We ran HSE06 on a substitutional Sc impurity at the Mg site neighboring a H interstitial in magnesium oxide (MgO) [Fm-3m] (charge state +1, total spin 1/2, approximate point group C3v) (remark: this charge is never the stable one) and found that its total net spin on hydrogen atoms is 0.46 electrons, its total net spin on magnesium atoms is 0.02 electrons, its total net spin on oxygen atoms is 0.48 electrons and its total net spin on scandium atoms is 0.04 electrons.
When the reaction Hf(OH)2* + F* + H2O(g) → Hf(OH)3* + HF(g) at a top Hf atom (originally bonded to 6 F) on HfF4(100) slab (1.52 nm² supercell) is calculated with RPBE//r2SCAN+rVV10 (remark: not checked against measurements), the ΔE_rxn for the ligand-uptake step is 0.42 eV.
We ran HISS on a Ga vacancy near the interface of pseudomorphic Al0.5Ga0.5N on GaN(0001) (6.2 Å into the GaN from interface 1, the Ga face, (0001), of GaN against Al0.5Ga0.5N, at a site bonded to 4 N) (remark: one site in one model; the same calculation in HSE06 missed its lab check) and found that its 0/-1 trap level above the GaN valence band edge is 1.80 eV, its -1/-2 trap level above the GaN valence band edge is 2.27 eV and its -2/-3 trap level above the GaN valence band edge is 2.70 eV.
When a substitutional P impurity at the S site in zinc-blende SZn (charge -1, atom: S with 4 Zn at 2.31 to 2.38 Å, 3.8 Å from the defect) is calculated with HSE06 ΔSCF on r2SCAN geometries (remark: such values missed their lab check, which had only other elements), the binding-energy shift of the S 2p photoemission peak from its position in the defect-free material is -0.47 eV.
When the second transition state in the aqueous cleavage of the Zn-O bond of Zn(OH)(H2O)2-OSn(OH)3 (a cluster model of an oxide of In, Ga, Zn or Sn, such as IGZO or ITO) by HF (3 further explicit waters, etchant at 1 mol/L, a path on which the metal first binds the new group; at this point: Zn-O breaks) is calculated with B3LYP-D4/C-PCM, the interatomic distance r(Zn-O) for the bond to the departing group is 2.609 Å and the modulus of the imaginary frequency ωi is 78 1/cm.
When the reaction H* + H* → H2(g) (recombinative desorption) at two bonded surface atoms (Ga-H and P-H) on otherwise adsorbate-free GaP(110) (cell area 1.25 nm²) is calculated with rev-vdW-DF2//r2SCAN+rVV10 (remark: not checked against measurements; a state may be no true minimum), the ΔEr to the adsorbed state, before desorption is 0.31 eV and the ΔE for desorption of the volatile product is 0.07 eV.
We ran rev-vdW-DF2 on inward diffusion of C at the Mo(111) surface (1.9 C atoms/nm², from its most stable site on the surface to that up to 2.15 Å deep) (remark: this method missed its lab check) and found that its overall barrier height excluding zero-point energy is 2.29 eV, its ΔE_ZPE (transition state minus initial state) is 0 eV and its preexponential factor A at 300 °C is 5.5e+12 s⁻¹.
When the A step (close-packed, with a square microfacet) on the (111) surface of Pt [Fm-3m] (unreconstructed, one layer high) is calculated with LDA on rescaled PBEsol geometries (remark: not checked against measurements; not resolved from the numerical error), the prefactor A of the repulsive energy per unit length A/w² between steps a distance w apart is 610 meV Å.
We ran r2SCAN with HSE06 band edges on Ge on Se's site in MgZn7Se8 [F-43m] (an ordered alloy, on the 16e site with 4 Zn neighbours at a mean 2.47 Å) (remark: may be too deep; such peaks were too low in GaN) and found that its luminescence band maximum for radiative capture of an electron by the defect with charge +1 is 1.08 eV.
We ran r2SCAN with semicore states on an O atom (bonded to 2 In and 1 Ga at 1.85 to 2.19 Å) in amorphous indium gallium zinc oxide with an atomic ratio of In:Ga:Zn = 3:2:1 (melt-quench model no. 5, without defects) (remark: such values missed their lab check; a learned potential made the glass) and found that its ¹⁷O QCC (C_Q) is 2.76 MHz.
We ran PBE0-D3(BJ) on r2SCAN+rVV10 geometries on one Ar atom in silicon-rich hydrogenated amorphous silicon nitride (SiN:H) with 13% H (modelled as Si52N56H16) (at one cell's bottleneck, in a ring of 8 Si and 5 N atoms, centred 1.39 Å from the nearest atom of the undisturbed glass, closest contact Ar to H 2.13 Å) (remark: not checked against measurements; the glass is a bond-switching model) and found that its permeation activation energy EP (maximum along the most favorable pathway through the glass, measured from the free gas) is 3.14 eV and its overall diffusion barrier along the optimal minimum-energy path (MEP) through the glass, referenced to the lowest-energy site is 3.16 eV.
When an O atom (bonded to 2 In and 2 Ga at 1.90 to 2.20 Å) in a-In-Ga-O (cation ratio In:Ga = 1:1) (melt-quench model no. 6, without defects) is calculated with r2SCAN with semicore states (remark: such values missed their lab check; a learned potential made the glass; the sign means little, as η is near 1), the ¹⁷O QCC (C_Q) is 1.56 MHz.
When a substitutional Ag impurity at the Si site in 3C-CSi [F-43m] (3C polytype, charge -2, spin 1/2, about C3v symmetry, nucleus: C with 3 Si at 1.83 to 1.84 Å and 1 Ag at 2.16 Å, with the most spin) is calculated with HSE06, the ¹³C Fermi contact term a is 51.5 MHz, the anisotropic ¹³C HFC A_aniso (A∥ = A_iso + 2A_aniso) is 39.2 MHz, the integrated spin magnetization in the atom's Voronoi volume is 0.411 electrons, the atomic s spin population ρs (PAW sphere) is 0.015 electrons and the l = 1 component of the spin population in the atom's PAW sphere is 0.221 electrons.
We ran optB88-vdW//rev-vdW-DF2 on the reaction Ir(CH2CHCH)* → Ir* + CH2CHCH* on Al/Ir-terminated IrAl(110) precovered with 5.9 Al(CH3) per nm² (1.02 nm² cell) (remark: the same calculation in rev-vdW-DF2 missed its lab check on clean surfaces' barriers; the clean surface was searched harder than the layer; the saddle is mainly another motion than the bond's breaking) and found that its transition-state energy relative to that on the clean surface, both referenced to the gas phase is 0.00 eV.
We ran r2SCAN on polar o-phase HfO2 (Pca21, No. 29) with anion-site fractions of 1.56% N and 1.56% F (Pbcm-mediated uniform switching, O displaced through the metal planes, Hf32O62NF supercell, no external stress) (remark: the same calculation in r2SCAN+rVV10 missed its lab check; real films switch at far lower fields) and found that its intrinsic coercive field from max. dE/dP along the path, forward switching is 20.1 MV/cm and its backward intrinsic coercive field (maximum-slope estimate from the switching path) is 20.1 MV/cm.
When one CO2 molecule in a-TiSi2O6 (at one cell's bottleneck, in a ring of 2 Ti, 4 Si and 6 O atoms, centred 2.3 Å from the nearest atom of the undisturbed glass, closest contact C to O 2.51 Å) is calculated with rev-vdW-DF2 on r2SCAN+rVV10 geometries (remark: not checked against measurements; a learned potential made the glass; bonds of the glass change; for the intact gas, which may also react with the glass), the permeation activation energy EP (maximum along the most favorable pathway through the glass, measured from the free gas) is 0.82 eV and the overall diffusion barrier along the optimal minimum-energy path (MEP) through the glass, referenced to the lowest-energy site is 1.24 eV.